First-principles data

At the r²SCAN level, the (1 1 0) surface plane of Mg2B24C [P-4n2] (terminated by a half layer of B, with Mg beneath and, on the other side, terminated by a half layer of B, with 2 B beneath) shows a mean surface energy of 3.11 J/m² and a mean tensile surface stress averaged over directions of 0.4 N/m.